| Crystal | System | Theory | Remark | Result |
|---|---|---|---|---|
| gas-phase dissociation borazine → H5B3N3 (SMILES [B]1NBNBN1) + H | - | PBE0-D3(BJ)//ωB97X-D3(BJ) | not checked against measurements | energy required to break the bond at T = 0 K 4.41 eV |
| pair of neutral He and B atoms in vacuum | lowest electronic state identified | scalar-relativistic r²SCAN | - | energy spacing of the two most stable electronic configurations identified at an interatomic distance of 0.8 Å 0.43 eV; energy spacing of the two most stable electronic configurations identified at an interatomic distance of 0.9 Å 0.17 eV; energy spacing of the two most stable electronic configurations identified at an interatomic distance of 1 Å 0.14 eV; energy spacing of the two most stable electronic configurations identified at an interatomic distance of 1.1 Å 0.48 eV; energy spacing of the two most stable electronic configurations identified at an interatomic distance of 1.2 Å 0.84 eV; energy spacing of the two most stable electronic configurations identified at an interatomic distance of 2 Å 0.65 eV |
| HF attack on cluster-modeled low-k organosilicate (Si(OH)F₂-CH₃) in water with Si-C bond rupture | associative pathway, 3 additional explicit waters, etchant concentration 1 mol/L | r²SCAN-D4/SMD//B3LYP-D4 | this method missed its lab check; the change with temperature is unreliable | log₁₀(k_TST/s⁻¹) per bond (80 °C, [etchant] = 1 M) -7.9 |
| CH₃CH(CH₃)OH* dissociation to CH₃C(CH₃)OH* + H* at the (111) surface of rhodium | - | harmonic transition-state theory on r²SCAN+rVV10//rev-vdW-DF2 | the same calculation in rev-vdW-DF2 missed its lab check on barriers; the slab's lower magnetic state isn't used | log10(k_1/s⁻¹), forward step, T = 200 °C 5.9; log10(k_1/s⁻¹), forward step, T = 300 °C 7.1; log10(k_1/s⁻¹), forward step, T = 400 °C 8.0; log10 of the reverse reaction rate per site in s⁻¹ at unit coverages and 300 °C 4.8; log10 of the probability of reaction per surface impingement from the gas at 300 °C -0.8 |
| aqueous [Bi(C2H8N2)(H2O)5]³⁺ | distorted pentagonal bipyramidal, singlet, ligand bound by 2 amine N; ligand, in any protonation state: ethylenediamine | B3LYP-D4/C-PCM with no outer waters | - | shortest bond length from Bi to the ligand's amine N 2.394 Å; longest bond length from Bi to the ligand's amine N 2.417 Å; d_min(Bi–OH2) 2.473 angstrom; length of the longest bismuth–water bond 2.670 angstrom |
| InGaZnO₄ in the amorphous state | In atom (bonded to 5 O; 3.89 Å from the defect) at an O vacancy holding one H (charge +1; as H on metal; the missing O was bonded to 1 In, 1 Ga and 1 Zn; nearest metals Zn at 1.9 Å, Ga at 2.0 Å, In at 2.2 Å, Ga at 2.6 Å and Ga at 2.9 Å) | LAK on r²SCAN geometries | such values missed their lab check, which had only other elements; a learned potential made the glass | ¹¹⁵In C_Q 303 MHz |
| gaseous BiOF | name: fluorooxobismuth | CCSD(T)//ωB97X-D3(BJ) | not checked against measurements | vertical IP 10.54 eV; AIE 10.07 eV; vertical EA 1.43 eV; electron affinity E(optimized neutral) − E(optimized anion) 1.70 eV; negative-ion vertical detachment energy 1.71 eV |
| reaction ring-C6* → chain-C6* on Al/Ni-terminated NiAl(110) | chain-C6: a chain of bare carbon atoms, ring-C6: a ring of bare carbon atoms | harmonic transition-state theory on optB88-vdW//rev-vdW-DF2 | the same calculation in rev-vdW-DF2 missed its lab check on barriers | log10(k_1/s⁻¹), forward step, T = 200 °C 6.2; log10(k_1/s⁻¹), forward step, T = 300 °C 7.5; log10(k_1/s⁻¹), forward step, T = 400 °C 8.5; log10 of the reverse rate coefficient in s⁻¹ at 300 °C -5.9 |